DFT results

* Y2BiTeO8 in Cmmm: DFT-r2SCAN perceptual lightness L* 42, a* value -6, CIELAB b* -1, C* (CIELAB color) 6
* TiTaPd in P4/nmm, no. 129: DFT-r2SCAN perceptual lightness L* 82, a* value -3, CIELAB b* 4, C* (CIELAB color) 5
* Ca3GaAlSn2 in Imm2, no. 44: DFT-r2SCAN perceptual lightness L* 74, a* value 0.00, CIELAB b* -1, C* (CIELAB color) 1
* TmTl3 in Pm-3m, no. 221: DFT-r2SCAN perceptual lightness L* 89, a* value 1, CIELAB b* 6, C* (CIELAB color) 6
* Sr2NiRh3As4 in P-4m2, no. 115: DFT-r2SCAN perceptual lightness L* 74, a* value 1, CIELAB b* 9, C* (CIELAB color) 9
* YRh2GeSi in I4mm, no. 107: DFT-r2SCAN perceptual lightness L* 77, a* value -2, CIELAB b* 12, C* (CIELAB color) 12
* BaSrPtAg in Amm2, no. 38: DFT-r2SCAN perceptual lightness L* 69, a* value 2, CIELAB b* -4, C* (CIELAB color) 5
* Pt6Al2B in Fm-3m: DFT-r2SCAN perceptual lightness L* 84, a* value -3, CIELAB b* 5, C* (CIELAB color) 6
* La2Ni4CuSb3 in P-4m2, no. 115: DFT-r2SCAN perceptual lightness L* 73, a* value -2, CIELAB b* 5, C* (CIELAB color) 5
* PdAu6Sn in Amm2, no. 38: DFT-r2SCAN perceptual lightness L* 83, a* value 2, CIELAB b* 6, C* (CIELAB color) 6
* YAg3Al2 in Cmcm: DFT-r2SCAN perceptual lightness L* 79, a* value 0.00, CIELAB b* 2, C* (CIELAB color) 2
* V3Al2C in P4132, no. 213: DFT-r2SCAN perceptual lightness L* 76, a* value 1, CIELAB b* 0.00, C* (CIELAB color) 1
* Ti2MnGa2 in P4/mbm, no. 127: DFT-r2SCAN perceptual lightness L* 77, a* value 1, CIELAB b* 6, C* (CIELAB color) 7
* Ba2AgAl7 in P-4m2: DFT-r2SCAN perceptual lightness L* 81, a* value 1, CIELAB b* -1, C* (CIELAB color) 1
* dimolybdenum nitride in Pmmn, no. 59: DFT-r2SCAN perceptual lightness L* 79, a* value 0.00, CIELAB b* -2, C* (CIELAB color) 2
* Mg3ZnBi in P21/m, no. 11: DFT-r2SCAN perceptual lightness L* 83, a* value 0.00, CIELAB b* -1, C* (CIELAB color) 1
* La2Au2Bi in P4/mbm: r2SCAN+rVV10 perceptual lightness L* 77, a* value 3, CIELAB b* 0.00, C* (CIELAB color) 3
* Y3Ni4In2 in C2/m: DFT-r2SCAN perceptual lightness L* 79, a* value -1, CIELAB b* 3, C* (CIELAB color) 3
* Zr12InSn3 in P4/mmm, no. 123: DFT-r2SCAN perceptual lightness L* 77, a* value 1, CIELAB b* -3, C* (CIELAB color) 3
* MnCoGe in P-62m, no. 189: DFT-r2SCAN perceptual lightness L* 78, a* value 0.00, CIELAB b* 0.00, C* (CIELAB color) 0.00
* BaSnAs2 in I4/mcm: r2SCAN+rVV10 perceptual lightness L* 70, a* value 2, CIELAB b* -1, C* (CIELAB color) 2
* PdPt2Cu in Imma: DFT-r2SCAN perceptual lightness L* 88, a* value 1, CIELAB b* 4, C* (CIELAB color) 4
* Ir2Si3 in P63/mmc: DFT-r2SCAN perceptual lightness L* 72, a* value -3, CIELAB b* 3, C* (CIELAB color) 4
* Co2CrGe Heusler alloy: DFT-r2SCAN perceptual lightness L* 76, a* value -1, CIELAB b* -4, C* (CIELAB color) 4
* Pd8GaTe2 in Immm, no. 71: DFT-r2SCAN perceptual lightness L* 81, a* value -1, CIELAB b* 8, C* (CIELAB color) 8
* NbV2Mo in Pmma, no. 51: DFT-r2SCAN perceptual lightness L* 82, a* value 1, CIELAB b* 3, C* (CIELAB color) 3
* Pt8AuB5 in C2/m, no. 12: DFT-r2SCAN perceptual lightness L* 76, a* value 0.00, CIELAB b* 2, C* (CIELAB color) 2
* FrGaP in Immm, no. 71: r2SCAN+rVV10 perceptual lightness L* 55, a* value 0.00, CIELAB b* -4, C* (CIELAB color) 4
* Ti2PtN in R-3m, no. 166: DFT-r2SCAN perceptual lightness L* 75, a* value 8, CIELAB b* -1, C* (CIELAB color) 8
* Sn3Te in P4/mmm: r2SCAN+rVV10 perceptual lightness L* 91, a* value 0.00, CIELAB b* -1, C* (CIELAB color) 1
* MgGa6Al5 in C2/m, no. 12: DFT-r2SCAN perceptual lightness L* 97, a* value 0.00, CIELAB b* 0.00, C* (CIELAB color) 0.00
* AgNi2S4 in Fd-3m, no. 227: DFT-r2SCAN perceptual lightness L* 72, a* value 1, CIELAB b* 4, C* (CIELAB color) 4